At the r2SCAN+rVV10 level, a loss peak (mostly the umbrella of CH3 bonded to two Rh) in the infrared difference spectrum (after less before, reacting groups only, field normal to the surface, 20 cm-1 line width) of the step Me* + H* → CH4 (earlier: CH4 dissociates at a bond to H) on pristine Rh(111) (computational cell 1.0 nm² in area) (remark: not checked against measurements; the product may have lower forms) shows an integrated IR intensity of a single line as high as the loss peak, per cell of 3.2 km/mol. At the r2SCAN+rVV10 level, a loss peak (mostly the antisymmetric stretch of H bonded to Mo and Si) in the infrared difference spectrum (after less before, reacting groups only, field normal to the surface, 20 cm-1 line width) of the step Cl* + SiH3* → SiH3Cl (earlier: SiH3Cl dissociates at its bond to Cl) on pristine Mo(110) (computational cell 1.1 nm² in area) (remark: not checked against measurements; the product may have lower forms) shows an integrated IR intensity of a single line as high as the loss peak, per cell of 1.2 km/mol.